Simulation summary

1. wurtzite aluminum nitride, Ni substitutional on Al, sublattice concentration 1/36: HSE06 hybrid DFT lattice parameter along the a axis 3.107 Å, lattice parameter c 4.973 Å, average distance from the impurity site to the 4 nearest atoms 1.932 Å, relative change in volume per atom 0.181 %
2. Cd2ZnWO6 (P21/c): PET-MAD-S 1.6+D3(BJ) (machine-learned potential) (remark: without LO-TO splitting) highest phonon wavenumber at q = 0 (without LO–TO splitting) 819 cm-1
3. PdSi3P2 (P1), As substituting for Si (site 6 of 6), 1 in 18: TM substitution energy E_sub 1.02 eV
4. Ni2PdSc3 (P4/mmm), Fe substitutional on Ni, sublattice concentration 1/8: r2SCAN meta-GGA density of states N(E) averaged over approximately EF ± 0.4 eV 0.629 states/eV per atom
5. ordered GaTe0.375Se0.625 (Cm): r2SCAN+rVV10 directional harmonic mean hole mass ⟨1/mh*⟩⁻¹ 0.289 m_0
6. CaIrO3-type magnesium metagermanate, Mn substitutional on Mg, sublattice concentration 1/6: r2SCAN meta-GGA net magnetic moment of the simulation cell (spin only) 5 μ_B, highest spin magnetic moment among all atomic sites 4.524 μ_B
7. CoMn2O3S3 (Cm): rVV10 magnetic moment per atom 0.56 μB per atom
8. HKSn (Ama2), (100)-oriented surface, 9.3 Å thick film: r2SCAN meta-GGA ionization potential (IP) 3.17 eV
9. InGaZnO4 (IGZO) (R3m), Ta substitutional on Zn, sublattice concentration 1/4: r2SCAN meta-GGA theoretical widest DOS gap near the Fermi level EF 1.660 eV, theoretical energy gap between occupied and unoccupied states 0.000 eV; vs measured: undoped InGaZnO4 (R-3m): band gap = 3.5 eV (single crystal)
10. Al3Fe4V (P4/mmm): r2SCAN meta-GGA density of states N(E) averaged over approximately EF ± 0.4 eV 0.659 states/eV per atom, highest spin magnetic moment among all atomic sites 0.999 μ_B
11. BeS2Zn (Pna21), (100)-oriented surface, 6.2 Å thick film: SCAN+rVV10 ionization potential (IP) 6.55 eV
12. ordered Hg0.5Mg0.5Te (R3m), (11-20)-oriented surface, 4.6 Å thick film: r2SCAN meta-GGA ionization potential (IP) 5.70 eV